Computed values

tetragonal ZrTa2Al4 (101) [No. 139], 12.6 Å slab by LDA -> work function 4.69 eV
tetragonal V5WRu4 (110) [No. 123], 6.3 Å slab by HSE06 -> work function 4.82 eV
TiTa2Ge6, film with its surfaces parallel to the (001) planes, t_film ≈ 14 Å, surface ∥ parent {0001}_hex, Mo replacing the outermost Ta by BEEF-vdW -> work function 4.62 eV
hexagonal Mg3Y3Zn2Al (10-10) [No. 189], 13.1 Å slab by HSE06 -> work function 3.13 eV
hexagonal La3Rh2AgIn3 (10-10) [No. 189], 6.5 Å slab by HSE06 -> work function 2.71 eV
tetragonal Zr5Ru4Ni (110) [No. 123], 6.8 Å slab by r²SCAN -> work function 4.22 eV
Te2As2Se, V_As (q = 0) in a sheet, supercell size: 60 atoms by PBEsol (remark: doubtful) -> work function 4.92 eV
tetragonal TiNbO4 (110) [No. 109], 4.7 Å slab by LDA -> work function 4.41 eV